Calculated properties

NaS$_{7}$SiY$_{3}$ (P6$_{3}$) by DFT-r2SCAN -> B$_{0}$ 68 GPa
Ba$_{3}$Hf$_{2}$O$_{7}$ (I4/mmm) by DFT-r2SCAN -> B$_{0}$ 135 GPa
NaCuTe (P63/mmc) by r2SCAN+rVV10 -> B$_{0}$ 39 GPa
Pt$_{3}$Ru$_{4}$ (Pnma) by DFT-r2SCAN -> B$_{0}$ 304 GPa
CsSe3S3 (P-1) by r2SCAN+rVV10 -> B$_{0}$ 13 GPa
Mg$_{10}$O$_{12}$V (C2) by r2SCAN+U -> B$_{0}$ 154 GPa
C$_{2}$MoTi (R-3m) by DFT-r2SCAN -> B$_{0}$ 310 GPa
Cs$_{3}$F$_{13}$K$_{2}$Mg$_{4}$ (I4/mmm) by r2SCAN+rVV10 -> B$_{0}$ 61 GPa
TlAgThS3 (Cmcm) by DFT-r2SCAN -> B$_{0}$ 35 GPa
Ba$_{3}$Ge$_{4}$Te (I4/mcm) by r2SCAN+rVV10 -> B$_{0}$ 33 GPa
N$_{5}$Sr$_{2}$Zr$_{3}$ (P6$_{3}$/mmc) by DFT-r2SCAN -> B$_{0}$ 173 GPa
MoWZr (Imma) by DFT-r2SCAN -> B$_{0}$ 210 GPa
Ca$_{2}$CdO$_{3}$ (C2/m) by DFT-r2SCAN -> B$_{0}$ 126 GPa
Co2(TeO3)F2 (Pnma) by r2SCAN+U -> B$_{0}$ 81 GPa
La$_{2}$Pd$_{17}$Sr$_{5}$ (Cmm2) by DFT-r2SCAN -> B$_{0}$ 94 GPa
RbScHf2Se6 (P-31m) by DFT-r2SCAN -> B$_{0}$ 24 GPa
Th6Pd16Al7 (Fm-3m) by DFT-r2SCAN -> B$_{0}$ 134 GPa
Mg5SeS4 (R-3m) by r2SCAN+rVV10 -> B$_{0}$ 78 GPa
copper metasilicate (CuSiO$_{3}$) (P-62m) by r2SCAN+U+rVV10 -> B$_{0}$ 77 GPa
BaPdSe$_{2}$ (Cmcm) by DFT-r2SCAN -> B$_{0}$ 39 GPa
ordered Hf$_{0.5}$Zr$_{0.5}$C (Fd-3m) by DFT-r2SCAN -> B$_{0}$ 238 GPa
CoRh$_{2}$Ti (P4/mmm) by DFT-r2SCAN -> B$_{0}$ 218 GPa
Ba15Sc16Ir4O45 (C2/m) by DFT-r2SCAN -> B$_{0}$ 136 GPa
LuMgScTiO6 (R-3) by DFT-r2SCAN -> B$_{0}$ 181 GPa